- RhNi₃ [No. 221]: HSE06 (remark: without LO-TO splitting) top zone-centre optical mode 297 1/cm
- ordered Sr₀.₅Ca₀.₅PtGa₂ [No. 38]: PET-OMat-S (machine-learned potential) (remark: without LO-TO splitting) top zone-centre optical mode 189 1/cm
- OsSrRb₂O₆ [No. 225], on the lattice of K2SrOsO6: r2SCAN (remark: without LO-TO splitting) top zone-centre optical mode 858 1/cm
- FeZr₂ [No. 63]: EAM (force field) (remark: without LO-TO splitting) top zone-centre optical mode 270 1/cm
- Mo3Rh [Immm]: HSE06 (remark: without LO-TO splitting) top zone-centre optical mode 234 1/cm
- CsKIn2Pb2 [P4mm]: LDA (remark: without LO-TO splitting) top zone-centre optical mode 132 1/cm
- ReSrF₆ [No. 148]: r2SCAN (remark: without LO-TO splitting) top zone-centre optical mode 654 1/cm
- InZnF₆ [No. 148]: PBEsol (remark: without LO-TO splitting) top zone-centre optical mode 537 1/cm
- Ta2NbN3 [P-62c]: PET-OMat-S (machine-learned potential) (remark: without LO-TO splitting) top zone-centre optical mode 664 1/cm
- Ru₂Si [No. 225], at 4 GPa: optB88-vdW (remark: without LO-TO splitting) top zone-centre optical mode 391 1/cm
- ZnBaTe₂O₇ [No. 40]: r2SCAN (remark: without LO-TO splitting) top zone-centre optical mode 787 1/cm
- Al₃Ti₄ [No. 191], +4.5% shear strain between [1-100] and [0001]: r2SCAN (remark: without LO-TO splitting) top zone-centre optical mode 502 1/cm
- CaS₃ [No. 41]: PBEsol (remark: without LO-TO splitting) top zone-centre optical mode 479 1/cm
- PtLuGe₃ [No. 107]: PET-OMat-S (machine-learned potential) (remark: without LO-TO splitting) top zone-centre optical mode 266 1/cm
- W₃Hf₃Ge₂Si [No. 189]: MACE-MPA-0 (machine-learned potential) (remark: without LO-TO splitting) top zone-centre optical mode 411 1/cm
- GaYOSe₂ [No. 129]: PBEsol (remark: without LO-TO splitting) top zone-centre optical mode 511 1/cm